clean (111) surface of copper, O atom (bonded to C, and to Cu of the surface) of intact adsorbed acetic acid, adsorbed at an areal density of 1.14/nm² | r2SCAN on r2SCAN+rVV10 geometries | ground-state Bader charge of O: -1.22 e | Bader atomic charge q(O) in the core-hole final state, hole charge counted: -0.75 e | increase in the adsorbate's Bader electron population with the core hole (an overestimate of the charge transfer): 0.59
am-Al$_2$O$_3$ with a surface F concentration of 7.2 at./nm², surface O atom (bonded to H and 2 Al; donating an H bond to F; 2.0 Å below the adsorbate-free surface's top heavy atom) beside reacted HF (split into F (on Al) and H (on O)), adsorbed at an areal density of 0.90/nm² | r2SCAN on r2SCAN+rVV10 geometries (remark: one small patch, and a learned potential made the glass; the surface is metastable, as it has a lower form; other products may be lower) | ground-state Bader charge of O: -1.51 e | Bader atomic charge q(O) in the core-hole final state, hole charge counted: -0.90 e
OH-terminated α-cristobalite SiO$_2$(101) bearing 4.9 single Si–OH groups per square nanometer, O atom (in C2HO3Ru; bonded to C; one of 2 alike) of the adsorbed product of the step O-Ru(C5H5)(CO)2* + H2O → O-Ru(OH)(CO)2* + CpH (earlier: RuCpEt(CO)2 binds at O-H and loses Et as C2H6), adsorbed at an areal density of 0.61/nm² | r2SCAN on r2SCAN+rVV10 geometries (remark: the product may have lower forms) | ground-state Bader charge of O: -1.10 e | Bader atomic charge q(O) in the core-hole final state, hole charge counted: -0.64 e | increase in the adsorbate's Bader electron population with the core hole (an overestimate of the charge transfer): 0.26 | spread of the O 1s initial-state shifts across like atoms (highest minus lowest): 0.18 eV
monoclinic ZrO$_2$, Li$_\text{Zr}$ center, in the q = -3 charge state | r2SCAN | O Bader charge averaged over 2 atoms located 2.0 Å from the center of the defect: -1.27 e | q$_{Bader}$(O) for one atom 2.1 Å from the defect center: -1.27 e | q$_{Bader}$(O) for one atom 2.4 Å from the defect center: -1.32 e | O Bader charge averaged over 2 atoms located 2.5 Å from the center of the defect: -1.33 e | q$_{Bader}$(O) for one atom 2.6 Å from the defect center: -1.33 e | q$_{Bader}$(Zr) for one atom 3.0 Å from the defect center: 2.64 e
(111)-oriented silicon with its outermost atoms capped 1:1 by OH, surface O atom (bonded to Si, and to Hf of the adsorbate; 0.1 Å below the adsorbate-free surface's top heavy atom) beside the adsorbed product of the step O-H* + HfCl4 → O-HfCl3* + HCl, adsorbed at an areal density of 0.87/nm² | r2SCAN on r2SCAN+rVV10 geometries (remark: an idealized termination; the product may have lower forms) | ground-state Bader charge of O: -1.44 e | Bader atomic charge q(O) in the core-hole final state, hole charge counted: -0.86 e
MgO (Fm-3m), Sn on Mg's site, charge +2, atom: O with 1 Sn at 2.07 Å and 5 Mg at 2.16 to 2.19 Å, 2.1 Å from the defect | r2SCAN | ground-state Bader charge of O: -1.55 e | Bader charge difference Δq of O (defective minus pristine crystal): 0.12 e
aminated monoclinic HfO$_2$(001) (bridging NH$_2$: 3.8 nm⁻², bridging OH: 3.8 nm⁻²), O atom (bonded to H and C; donating an H bond to O) of intact adsorbed acetic acid, adsorbed at an areal density of 0.95/nm² | r2SCAN on r2SCAN+rVV10 geometries (remark: the surface is metastable, as it has a lower form; at best metastable, as a reacted form is lower; a bond of the surface opens) | ground-state Bader charge of O: -1.23 e | Bader atomic charge q(O) in the core-hole final state, hole charge counted: -0.74 e | increase in the adsorbate's Bader electron population with the core hole (an overestimate of the charge transfer): 0.28
ZnGaInO$_4$ (No. 10), Al$_\text{Ga}$-O$_\text{i}$ associate, row-ordered Ga/Zn, charge state 0, at the O site coordinated to 1 Ga (1.94 Å) and 3 In (2.21–2.23 Å) | r2SCAN | O Bader charge averaged over 2 atoms located 3.4 Å from the center of the defect: -1.28 e | In Bader charge averaged over 2 atoms located 3.5 Å from the center of the defect: 1.94 e | q$_{Bader}$(Ga) for one atom 3.5 Å from the defect center: 1.94 e | Zn Bader charge averaged over 2 atoms located 3.8 Å from the center of the defect: 1.33 e | q$_{Bader}$(O) for one atom 3.9 Å from the defect center: -1.28 e | O Bader charge averaged over 2 atoms located 4.2 Å from the center of the defect: -1.31 e
bare RuAl(110) surface, O atom (bonded to C and Si) of intact adsorbed Si(OEt)4, adsorbed at an areal density of 1.00/nm² | r2SCAN on r2SCAN+rVV10 geometries (remark: at best metastable, as a reacted form is lower) | ground-state Bader charge of O: -1.38 e | Bader atomic charge q(O) in the core-hole final state, hole charge counted: -0.80 e | increase in the adsorbate's Bader electron population with the core hole (an overestimate of the charge transfer): 0.65
ZrHfO$_4$ (No. 7), V$_\text{Zr}$ center, -2 charge state, polar o-phase, Hf and Zr ordered on alternate (001) planes | r2SCAN | q$_{Bader}$(O) for one atom 1.7 Å from the defect center: -0.63 e | q$_{Bader}$(O) for one atom 2.1 Å from the defect center: -0.77 e | q$_{Bader}$(O) for one atom 2.3 Å from the defect center: -1.25 e | O Bader charge averaged over 2 atoms located 2.4 Å from the center of the defect: -1.27 e | O Bader charge averaged over 2 atoms located 2.5 Å from the center of the defect: -1.24 e | q$_{Bader}$(O) for one atom 3.2 Å from the defect center: -1.32 e
gaseous triethoxoantimony (Sb(OEt)3), O atom (bonded to C and Sb; one of 3 alike), free gas-phase molecule | r2SCAN on r2SCAN+rVV10 geometries | ground-state Bader charge of O: -1.19 e | Bader atomic charge q(O) in the core-hole final state, hole charge counted: -0.69 e | spread of the O 1s initial-state shifts across like atoms (highest minus lowest): 0.05 eV
c-In$_2$O$_3$, F$_\text{O}$-Ga$_\text{In}$ associate, q = +1, 6-fold coordinated In site, host In–O bond lengths 2.13–2.23 Å | r2SCAN | q$_{Bader}$(O) for one atom 3.3 Å from the defect center: -1.28 e | q$_{Bader}$(O) for one atom 3.4 Å from the defect center: -1.28 e | q$_{Bader}$(In) for one atom 3.6 Å from the defect center: 1.94 e | q$_{Bader}$(O) for one atom 3.9 Å from the defect center: -1.28 e | q$_{Bader}$(O) for one atom 4.1 Å from the defect center: -1.29 e | q$_{Bader}$(O) for one atom 4.2 Å from the defect center: -1.29 e
pristine (0001) facet of hexagonal-phase La$_2$O$_3$, surface O atom (bonded to 4 La; 1.0 Å below the adsorbate-free surface's top heavy atom) beside the adsorbed product of the step Hf(NMe2)4 → Hf(NMe2)3* + NMe2*, adsorbed at an areal density of 0.83/nm² | r2SCAN on r2SCAN+rVV10 geometries (remark: the product may have lower forms; a little less sure, as it converged slowly) | Bader atomic charge q(O) in the core-hole final state, hole charge counted: -0.84 e
rutile SnO$_2$ (No. 136), Sb$_\text{Sn}$-V$_\text{O}$ associate, in the q = +1 charge state | r2SCAN (remark: the vacancy's electrons may be shared out unevenly) | O Bader charge averaged over 2 atoms located 3.2 Å from the center of the defect: -1.27 e | O Bader charge averaged over 2 atoms located 3.7 Å from the center of the defect: -1.27 e | q$_{Bader}$(O) for one atom 4.0 Å from the defect center: -1.27 e | q$_{Bader}$(Sn) for one atom 4.1 Å from the defect center: 2.57 e
Ir(111), with a quarter layer of O in fcc hollows (2×2), surface O atom (bonded to S of the adsorbate; 1.5 Å above the adsorbate-free surface's top heavy atom) beside reacted SF4 (split into F2OS (with O from the slab, on Ir) and 2 × F (on Ir)), coverage 0.98 per nm² | r2SCAN on r2SCAN+rVV10 geometries (remark: other products may be lower) | ground-state Bader charge of O: -1.23 e | Bader atomic charge q(O) in the core-hole final state, hole charge counted: -0.74 e
β-Ga$_2$O$_3$, Sb$_\text{Ga}$ center, q = 0, 6-fold coordinated Ga site, host Ga–O bond lengths 1.94–2.07 Å | r2SCAN | O Bader charge averaged over 3 atoms located 2.1 Å from the center of the defect: -1.31 e | q$_{Bader}$(O) for one atom 2.2 Å from the defect center: -1.31 e | O Bader charge averaged over 2 atoms located 2.4 Å from the center of the defect: -1.30 e | Ga Bader charge averaged over 2 atoms located 3.1 Å from the center of the defect: 2.00 e | Ga Bader charge averaged over 2 atoms located 3.2 Å from the center of the defect: 1.99 e | O Bader charge averaged over 2 atoms located 3.3 Å from the center of the defect: -1.30 e